DFT results

indium monobromide, isolated sheet | r2SCAN meta-GGA | electron affinity χ: 2.45 eV
scandium bismuth iron oxide (ScBiFe2O6) in R3 | DFT (PBEsol) (remark: doubtful) | electron band mass: 4.24 m₀
zincblende GeSn | DFT-LDA (remark: without LO-TO splitting) | highest optical phonon frequency at Γ: 238 cm⁻¹
Ba2ZrTiO6 in P4/mmm, -1.5% biaxial strain in the (001) plane | MACE-MPA-0 (machine-learned potential) | strain energy: 6.584 meV atom⁻¹ | average in-plane normal stress (+ tensile, − compressive): -5.120 GPa
CGe3Si4 in Pm, ε_[001] = +1.2%, uniaxial | DFT (PBE) | strain energy: 1.669 meV atom⁻¹ | stress along the uniaxial loading direction (positive for tension): 2.442 GPa
Al2AsP in R-3m, (0001)-plane biaxial strain: +2%, cell clamped out of plane | GFN1-xTB (tight binding) | strain energy: 8.275 meV atom⁻¹ | average in-plane normal stress (+ tensile, − compressive): 3.658 GPa
zincblende gallium monophosphide | PET-OMat-S (machine-learned potential) | compression modulus: 75 GPa; vs lab value: bulk modulus = 88.7 GPa (zincblende)
HgI in Fm-3m | DFT-LDA (remark: doubtful: it includes the strain energy of another functional's geometry) | total energy with respect to the I4/mmm structure: 146.9 meV atom⁻¹
fcc nickel | revTPSS | DOS within ~0.2 eV of EF: 1.461 states/eV per atom | average band velocity magnitude at EF: 3.100 10⁵ m/s | spin polarisation near the Fermi level: -77.57 % | largest local magnetic moment (spin contribution): 0.670 μB; vs lab value: ordered moment = 0.6 μB (fcc, for Ni, 0 K, neutron diffraction)
PtSSe3V in P3m1, -1.6% isotropic strain within the (0001) plane | PBE+D3(BJ) | volume per atom: 19.0 Å³ per atom
calcium palladium silicide (CaPd2Si2) in I4/mmm | DFT-LDA | DOS within ~0.2 eV of EF: 0.554 states/eV per atom
CuIn in R-3m, at 15 GPa | PET-MAD-S 1.6 (machine-learned potential) | volume per atom: 15.3 Å³ per atom